Calculated properties

[hybrid DFT (HSE06)] GaGe2P in R3m: net spin moment = 0.00 μB per atom
[DFT (r2SCAN)] AuBr in #67: average electron effective mass = 0.59 m_e